{"formula": "Ge, doped with 10^20.03 cm⁻³ Ga, grown at 850 °C", "xc": "VASP (PBEsol)", "remark": "an upper limit", "log10 of the compensating charge per cm³": 12}
{"formula": "WS2, doped with 10^20.3 cm⁻³ Nb, grown at 1100 °C with anion share 0.7", "xc": "Our DFT code (r2SCAN)", "remark": "an upper limit", "log10 of the compensating charge per cm³": 12}
{"formula": "WS2–10% WSe2 solid solution with 10^20.6 cm⁻³ Nb doping, grown at 1100 °C (anion share 0.6)", "xc": "VASP (PBEsol with hybrid band edges)", "remark": "an upper limit", "log10 of the compensating charge per cm³": 12}
{"formula": "Cu2O, doped with 10^17 cm⁻³ Li, grown at 600 °C with anion share 0.65", "xc": "HSE06 defect energies in mass-action equilibrium", "remark": "an upper limit", "log10 of the compensating charge per cm³": 12}